Calculated properties

4H-SiC (P63mc), Re on Si's site, 4H polytype, charge 0, spin 1/2, on the hexagonal site of Si, about Cs symmetry by PBEsol on HSE06 geometries (remark: a mean over unlike nuclei or directions) → spin population summed over all C atoms 0.19 electrons, spin population summed over all Re atoms 0.65 electrons, spin population summed over all Si atoms 0.17 electrons